MnSiB (P21/m), (001) surface / DFT-r2SCAN / surface energy: 2.07 J/m2
Li2TeS3 (P21/c), (011) surface / r2SCAN+rVV10 / surface energy: 0.33 J/m2
Ti4Zn2O (Fd-3m), (111) surface / DFT-r2SCAN / surface energy: 1.90 J/m2
Li2HgSnSe4 (I-42m), (101) surface / r2SCAN+rVV10 / surface energy: 0.46 J/m2
BaPd2In (Pnma), (101) surface / DFT-r2SCAN / surface energy: 0.60 J/m2
Ti6IrGa (Pm-3), (211) surface / DFT-r2SCAN / surface energy: 2.03 J/m2
CaBePH (P3m1), (11-20) surface / DFT-r2SCAN / surface energy: 0.98 J/m2
Al11O15N (P1), (1-10) surface / DFT-r2SCAN (remark: may be polar) / surface energy: 1.72 J/m2
ScInS3 (Fddd), (001) surface / DFT-r2SCAN / surface energy: 0.47 J/m2
Zr2MnFe3 (R-3m), (01-15) surface / DFT-r2SCAN / surface energy: 2.26 J/m2
MnNi2 (P4/mmm), (113) surface / DFT-r2SCAN / surface energy: 2.17 J/m2
TlBa2Cr2F11 (I4/mmm), (112) surface / r2SCAN+U / surface energy: 0.46 J/m2
CaBeSbH (P3m1), (01-12) surface / DFT-r2SCAN / surface energy: 0.77 J/m2
MnFeGa2 (Pmmm), (012) surface / DFT-r2SCAN / surface energy: 1.20 J/m2
MnCoSi2 (P21), (010) surface / DFT-r2SCAN / surface energy: 1.92 J/m2
FeCoPd6 (P4/mmm), (113) surface / DFT-r2SCAN / surface energy: 1.67 J/m2